Calculations on Co2CrGaO6 (space group R3) (-1.6% biaxial strain in the (0001) plane) with HSE03 yield a magnetic moment per atom of 0.30 μB per atom.
Calculations on SrVS3 (space group Cmc21) with r²SCAN yield a magnetic moment per atom of 0.16 μB per atom.
With BEEF-vdW, we obtain for ZrRuCo4 (space group F-43m) (+2% biaxial strain in the (001) plane, other dimensions held) a magnetic moment per atom of 1.10 μB per atom.
With PBEsol, we obtain for Cr2Co3Ir3 (space group Fmmm) (+1.5% uniaxial strain along [100]) (remark: doubtful) a magnetic moment per atom of 0.12 μB per atom.